r²SCAN gives Ag$_5$La (space group P6/mmm, no. 191) a unscreened plasma energy of free electrons of 4.70 eV, a least unscreened plasma energy over polarisations of 3.60 eV, a lowest plasmon of 8.05 eV, a plasmonic quality −ε1/ε2 at 633 nm of 0.64, a sunlight absorbed by an opaque piece of 33 % and a daylight through a 10 nm film of 40 %.
r²SCAN gives ZrGe$_2$ (zirconium digermanide) (space group Cmcm, no. 63) a unscreened plasma energy of free electrons of 3.52 eV, a least unscreened plasma energy over polarisations of 2.14 eV, a lowest plasmon of 17.87 eV, a sunlight absorbed by an opaque piece of 43 %, a daylight through a 10 nm film of 17 % and a width of hyperbolic range of 0.00 eV.